First-principles data

Compound & System & Theory & Remark & ¹⁷O quadrupole coupling constant (C_Q) [MHz] \\
\hline
a-InGaZnO₄ (low density, 5.53 g/cc) & O atom (bonded to 2 In and 1 Ga; 2.80 Å from the defect) at an O vacancy holding one H (charge -1; as H on metal; the missing O was bonded to 2 In and 1 Ga; nearest metals In at 1.4 Å, In at 2.1 Å, Ga at 2.7 Å, Ga at 3.2 Å and Zn at 3.2 Å) & LAK on r2SCAN geometries & such values missed their lab check; a learned potential made the glass; it may ionize in a larger cell; metals trap two of the electrons, and in HSE06 such forms are almost never as stable as charge +1 & 3.85 \\